formula, system, functional, remark, tr(ε_∞)/3
"HfO2 in the tetragonal P42/nmc structure with Ca replacing 6.25% of the cations, charge-balanced by vacancies on 3.12% of the O sites", "clamped to the polar phase's (001) plane at 0% biaxial strain, in its own lowest orientation, one quasi-random Hf30Ca2O62 cell", r2SCAN+rVV10, "not checked against measurements; the tetragonal cell is distorted, and is tetragonal only on average", 4.62
"t-HfO2 (space group P42/nmc) with 50% Zr placed in adjacent cation planes in turn, the planes perpendicular to b of the polar phase", "stress-free, Hf16Zr16O64 cell", r2SCAN, not checked against measurements, 4.91
polar orthorhombic (Pca21) Hf0.5Zr0.5O2 with V on 6.25% of the cation sites and N on 3.12% of the anion sites, "stress-free, one quasi-random Hf15Zr15V2O62N2 cell", LDA, not checked against measurements, 5.60
polar orthorhombic (Pca21) Hf0.5Zr0.5O2 with Zn on 3.12% of the cation sites and compensating vacancies on 1.56% of the O sites, "stress-free, one quasi-random Zr16Hf15ZnO63 cell", PBEsol, not checked against measurements, 5.29
"aluminum-substituted tetragonal HfO2 (P42/nmc) with a cation doping level of 12.5%, a compensating vacancy concentration of 3.12% of O sites and sequential dopant filling of adjacent cation layers parallel to (010) of the ferroelectric phase", "stress-free, Hf28Al4O62 cell", LDA, "not checked against measurements; the tetragonal cell is distorted, and is tetragonal only on average", 4.96
Si-doped tetragonal ZrO2 (P42/nmc) with 6.25% of the cation sites substituted, "clamped to the polar phase's (111) plane at -1% biaxial strain, in its own lowest orientation, one quasi-random Zr30Si2O64 cell", r2SCAN, "not checked against measurements; the tetragonal cell is distorted, and is tetragonal only on average", 4.94
"Sc-doped m-ZrO2 (P21/c), 12.5 cat% Sc, with 3.12% compensating O vacancies", "stress-free, one quasi-random Zr28Sc4O62 cell", r2SCAN, not checked against measurements, 4.73
"tetragonal Hf0.5Zr0.5O2:La,W (P42/nmc, 12.5% La and 6.25% W relative to all cations)", "stress-free, one quasi-random Hf13Zr13La4W2O64 cell", r2SCAN, "not checked against measurements; the tetragonal cell is distorted, and is tetragonal only on average", 4.84
P21/c monoclinic ZrO2 with 6.25% Y and 3.12% Ce cation-site substitution and 1.56% compensating O-site vacancies, "stress-free, one quasi-random Zr29Y2CeO63 cell", PBEsol, not checked against measurements, 5.30
"HfO2 in the tetragonal P42/nmc structure with Ba replacing 3.12% of the cations, charge-balanced by vacancies on 1.56% of the O sites", "clamped to the polar phase's (111) plane at +3% biaxial strain, in its own lowest orientation, one quasi-random Hf31BaO63 cell", r2SCAN+rVV10, "not checked against measurements; the tetragonal cell is distorted, and is tetragonal only on average", 4.64
"(Sc, Nb) co-doped monoclinic Hf0.5Zr0.5O2 (P21/c) with 12.5% Sc and 12.5% Nb on the cation sites", "stress-free, one quasi-random Hf12Zr12Sc4Nb4O64 cell", r2SCAN+rVV10, not checked against measurements, 4.93
"polar orthorhombic HfO2 whose cation sites are 3.12% Gd and 3.12% Sc, with 1.56% of the O sites vacant to compensate", "stress-free, one quasi-random Hf30GdScO63 cell", LDA, not checked against measurements, 5.11
polar orthorhombic (Pca21) HfO2 with Sc on 18.8% of the cation sites and compensating vacancies on 4.69% of the O sites, "stress-free, one quasi-random Hf26Sc6O61 cell", LDA, not checked against measurements; the polar phase is strongly distorted; a more distorted form of the stress-free polar phase is lower, 5.07
tetragonal (P42/nmc) Hf0.75Zr0.25O2, "stress-free, one quasi-random Hf24Zr8O64 cell", PBEsol, not checked against measurements, 5.28
monoclinic (P21/c) Hf0.25Zr0.75O2 with Ba on 6.25% of the cation sites and compensating vacancies on 3.12% of the O sites, "stress-free, one quasi-random Zr23Hf7Ba2O62 cell", PBEsol, not checked against measurements, 5.18
"Hf0.5Zr0.5O2 in the tetragonal P42/nmc structure with B replacing 6.25% of the cations, charge-balanced by vacancies on 1.56% of the O sites", "stress-free, one quasi-random Hf15Zr15B2O63 cell", HSE06, "not checked against measurements; the tetragonal cell is distorted, and is tetragonal only on average", 4.44
monoclinic (P21/c) ZrO2 with Y on 9.38% of the cation sites and V on 9.38% of the cation sites, "stress-free, one quasi-random Zr26Y3V3O64 cell", r2SCAN, not checked against measurements, 5.02
"tetragonal (P42/nmc) HfO2 with Si on 6.25% of the cation sites, with the dopants filling adjacent cation planes in turn, normal to the polar phase's c axis", "stress-free, Hf30Si2O64 cell", HSE06, "not checked against measurements; the tetragonal cell is distorted, and is tetragonal only on average; the cell is held, and may deform if free", 4.35
"polar orthorhombic (Pca21) ZrO2 with Al on 12.5% of the cation sites, Ti on 6.25% of the cation sites and compensating vacancies on 3.12% of the O sites", "stress-free, one quasi-random Zr26Al4Ti2O62 cell", LDA, not checked against measurements, 5.30
tetragonal (P42/nmc) ZrO2 with Sc on 3.12% of the cation sites and Nb on 3.12% of the cation sites, "stress-free, one quasi-random Zr30ScNbO64 cell", r2SCAN+rVV10, not checked against measurements, 5.13
"Y,Ta-codoped polar orthorhombic Hf0.5Zr0.5O2 (Pca2₁) with 12.5% Y and 12.5% Ta on the cation sites", "stress-free, one quasi-random Hf12Zr12Y4Ta4O64 cell", r2SCAN, not checked against measurements, 4.87
"Hf0.5Zr0.5O2 in the tetragonal P42/nmc structure with La replacing 12.5% of the cations, charge-balanced by vacancies on 3.12% of the O sites", "clamped to the polar phase's (001) plane at 0% biaxial strain, in its own lowest orientation, one quasi-random Hf14Zr14La4O62 cell", r2SCAN+rVV10, "not checked against measurements; the tetragonal cell is distorted, and is tetragonal only on average", 4.83
monoclinic HfO2 (P21/c) alloyed with Zr at 75% of the metal sites, "stress-free, one quasi-random Zr24Hf8O64 cell", r2SCAN, not checked against measurements, 4.78
"HfO2 in the tetragonal P42/nmc structure with Sr replacing 6.25% of the cations, charge-balanced by vacancies on 3.12% of the O sites", "stress-free, one quasi-random Hf30Sr2O62 cell", LDA, "not checked against measurements; the tetragonal cell is distorted, and is tetragonal only on average", 5.05
polar o-Hf0.5Zr0.5O2 with 6.25% of the cations replaced by Ge, "stress-free, one quasi-random Hf15Zr15Ge2O64 cell", LDA, not checked against measurements, 5.29
monoclinic (P21/c) Hf0.5Zr0.5O2 with Si on 18.8% of the cation sites, "stress-free, one quasi-random Hf13Zr13Si6O64 cell", r2SCAN+rVV10, not checked against measurements; the monoclinic phase is strongly distorted, 4.47
tetragonal (P42/nmc) HfO2 with Ce on 12.5% of the cation sites, "clamped to the polar phase's (111) plane at 0% biaxial strain, in its own lowest orientation, one quasi-random Hf28Ce4O64 cell", r2SCAN+rVV10, "not checked against measurements; the tetragonal cell is distorted, and is tetragonal only on average", 5.07
polar orthorhombic (Pca21) ZrO2 with Sm on 12.5% of the cation sites and compensating vacancies on 3.12% of the O sites, "stress-free, one quasi-random Zr28Sm4O62 cell", PBEsol, not checked against measurements; a more distorted form of the stress-free polar phase is lower, 5.32
polar orthorhombic (Pca21) HfO2 with Al on 12.5% of the cation sites and F on 6.25% of the anion sites, "stress-free, one quasi-random Hf28Al4O60F4 cell", HSE06, not checked against measurements; a more distorted form of the stress-free polar phase is lower, 4.15
"ZrO2 in the tetragonal P42/nmc structure with Al replacing 12.5% of the cations, charge-balanced by vacancies on 3.12% of the O sites", "stress-free, one quasi-random Zr28Al4O62 cell", r2SCAN+rVV10, "not checked against measurements; the tetragonal cell is distorted, and is tetragonal only on average", 4.83
polar o-ZrO2 with 3.12% of the cations replaced by Ce, "stress-free, one quasi-random Zr31CeO64 cell", LDA, not checked against measurements, 5.58
polar o-ZrO2 with 25% of the cations replaced by Sn, "stress-free, one quasi-random Zr24Sn8O64 cell", r2SCAN+rVV10, not checked against measurements, 4.88